Simulation summary

According to r2SCAN+U, CoInTeO6 (P312) has a √⟨u_c²⟩ of Co at 298 K of 0.059 Å, an rms displacement of Co perpendicular to c at 298 K of 0.049 Å, a √⟨u_c²⟩ of In at 298 K of 0.058 Å, an rms displacement of In perpendicular to c at 298 K of 0.062 Å, a √⟨u_c²⟩ of Te at 298 K of 0.056 Å and an rms displacement of Te perpendicular to c at 298 K of 0.048 Å.
At the r2SCAN+U level, LiMn4O8 (P212121) shows a root-mean-square displacement of oxygen atoms along a at 298 K of 0.071 Å, a root-mean-square displacement of oxygen atoms along b at 298 K of 0.070 Å and a √⟨u_c²⟩ of O at 298 K of 0.072 Å.
At the r2SCAN+rVV10 level, SiTe (Cmc21) shows a root-mean-square displacement of silicon atoms along a at 298 K of 0.100 Å, a root-mean-square displacement of silicon atoms along b at 298 K of 0.129 Å, a √⟨u_c²⟩ of Si at 298 K of 0.109 Å, a root-mean-square displacement of tellurium atoms along a at 298 K of 0.099 Å, a root-mean-square displacement of tellurium atoms along b at 298 K of 0.132 Å and a √⟨u_c²⟩ of Te at 298 K of 0.143 Å.
At the r2SCAN+rVV10 level, Cs2PbO2 (P-1) shows a root-mean-square displacement of oxygen atoms along a at 298 K of 0.133 Å, a root-mean-square displacement of oxygen atoms along b at 298 K of 0.156 Å and a √⟨u_c²⟩ of O at 298 K of 0.150 Å.